First-principles data

Calculations on the (101) surface of V3Mo2Rh (P4/mmm) (11.5 Å film) with HSE06 yield a work function of 3.6 eV.
With HSE06, we obtain for MoAl$_{4}$(1 0 1) (I4/m, no. 87) (12.4 Å thick film) a work function of 4.2 eV.